First-principles data

r²SCAN gives tetragonal Cs8Ta6O19 [I4/m, #87] a computed hydrostatic band-gap deformation potential (∂Eg/∂ ln V) of -6.52 eV and a bandgap shift per unit pressure of 258.6 meV per GPa.